DFT results

Ca1 In2 La1 Pd4 (space group P-6m2) / r²SCAN / real part of the dielectric function at 633 nm -6.8 / imaginary part of the dielectric constant at a wavelength of 633 nm 9.0
As1 Cu3 S4 (space group P-43m) / r²SCAN / real part of the dielectric function at 633 nm 6.8 / imaginary part of the dielectric constant at a wavelength of 633 nm 6.9